Computed values

Task: estimate the DFT (r2SCAN) result for CaMnBi2 in #129.
Answer: net moment 0.0 μB per atom

Q: What does r²SCAN+U give for TaMo2O6 in #113 (remark: the magnetic order is undecided)?
A: The net moment is 0.0 μB per atom.

Q: What does r²SCAN+rVV10 give for TaN2 (tantalum dinitride) in #12?
A: The calculated least direct gap is 1.56 eV.

Task: estimate the DFT (r2SCAN) result for the (11-24) face of TiTaB4 in #191.
Answer: surface energy 2.6 J/m²

Task: estimate the DFT (r2SCAN) result for the (114) face of Mn4Ni3Al in #44.
Answer: surface energy 1.8 J/m²

Task: estimate the DFT (r2SCAN) result for Sr3Tm2Si5 in #63.
Answer: volume 24 Å³ per atom

Q: What does DFT (r2SCAN) give for MgGa6GeAs8 in #216?
A: The volume is 23 Å³ per atom.

Q: What does DFT (r2SCAN) give for La2NbAg in #2?
A: The density is 7.05 g/cm³, the energy above competing phases is 45 meV/atom, the cohesive energy is 4.38 eV/atom and the states at Fermi level is 1.02 per eV per atom.

Q: What does DFT (r2SCAN) give for Ba7Gd6NiTe12 in #148?
A: The energy of formation is -1.7 eV per atom.

Task: estimate the DFT (r2SCAN) result for BaGe2O4 in P21/c.
Answer: calculated least direct gap 4.24 eV

Q: What does r²SCAN+rVV10 give for SnGeSe2 in #26?
A: The net moment is 0.0 μB per atom.

Task: estimate the r²SCAN+rVV10 result for Ta4SiBi2 in #140 (nonmagnetic calculation).
Answer: calculated band gap 0.0 eV

Q: What does DFT (r2SCAN) give for K2Ba2Fe3Ru5As4P4 in #1?
A: The largest atomic moment is 2.72 μB, the magnetisation is 0.06 T, the size of the spin polarisation at Fermi level is 29 % and the lead of parallel spins over the best other order is -121 meV per magnetic atom.

Task: estimate the DFT (r2SCAN) result for GaZr3N5 in #55.
Answer: net moment 0.0 μB per atom

Q: What does r²SCAN+rVV10 give for the (20-1) face of CsFeSe2 in #12?
A: The surface energy is 0.2 J/m².

Q: What does DFT (r2SCAN) give for the (001) face of Mg5SeS4 in #139?
A: The surface energy is 0.4 J/m².

Task: estimate the r²SCAN+rVV10 result for WFeBi2 in #129.
Answer: calculated band gap 0.0 eV

Q: What does DFT (r2SCAN) give for CuHfO3 in P21?
A: The density is 8.68 g/cm³, the energy above competing phases is 57 meV/atom and the cohesive energy is 6.29 eV/atom.

Q: What does DFT (r2SCAN) give for CaTiRhAgBi3 in P21/m (remark: the magnetic order is undecided)?
A: The largest atomic moment is 0.78 μB, the magnetisation is 0.03 T, the size of the spin polarisation at Fermi level is 17 % and the lead of parallel spins over the best other order is -1 meV per magnetic atom.

Task: estimate the r²SCAN+rVV10 result for BaYAgTe3 in #63.
Answer: energy of formation -1.5 eV per atom

Task: estimate the DFT (r2SCAN) result for Hf2Co3As in #194.
Answer: density 12.34 g/cm³, energy above competing phases 122 meV/atom, cohesive energy 5.40 eV/atom and states at Fermi level 0.51 per eV per atom

Q: What does r²SCAN+rVV10 give for Fe2RuPdP4 in P21/m?
A: The net moment is 0.0 μB per atom.

Task: estimate the DFT (r2SCAN) result for Al2Ge2O7 in #10.
Answer: density 4.88 g/cm³, energy above competing phases 20 meV/atom and cohesive energy 5.65 eV/atom

Q: What does DFT (r2SCAN) give for YRhWO6 in #2?
A: The net moment is 0.0 μB per atom.